Calculated properties

amorphous mixed oxide of indium, gallium and zinc in the atomic proportions 1:1:2, O atom (bonded to 1 In and 2 Zn; 3.46 Å from the defect) at an O vacancy holding two H (charge +2; as one H on metal and a hydroxyl; the missing O was bonded to 1 In, 1 Ga and 2 Zn; nearest metals Zn at 2.0 Å, Zn at 2.0 Å, In at 2.2 Å, Ga at 2.4 Å and Zn at 3.4 Å) by LAK on r2SCAN geometries (remark: such values missed their lab check; a learned potential made the glass) -> ¹⁷O C_Q 4.37 MHz
gas-phase ion-pair formation e⁻ + CrCp(OH) → Cr(OH)⁺ + Cp⁻ + e⁻ by PBE0-D3(BJ)//ωB97X-D3(BJ) (remark: not checked against measurements) -> thermochemical threshold at 0 K 9.11 eV
reactant complex of the gas-phase abstraction Ru(MeCp)2 + CH3 → Ru(cyclo[C(CH2)CHCHCHCH])(MeCp) + CH4, doublet by PBE0-D3(BJ)//ωB97X-D3(BJ) (remark: not checked against measurements) -> enthalpy relative to the separated reactants at 298 K -1.2 kJ mol⁻¹
the transition state of the gas-phase protolysis NbH3Cp2 + N2H4 → NbH3(NH2NH)Cp + CpH, singlet path by ωB97X-D3(BJ) -> length of the breaking Nb–C bond 2.89 Å, Nb-C Mayer bond order (breaking bond) 0.41, length of the breaking H–N bond 1.43 Å, H-N Mayer bond order (breaking bond) 0.29, r(Nb–N) for the bond being formed 2.15 Å, Mayer bond order of the forming Nb-N bond 1.09